DFT (r2SCAN) gives TlCu2F5 in C2/c, no. 15 an E_f of -1.86 eV per atom.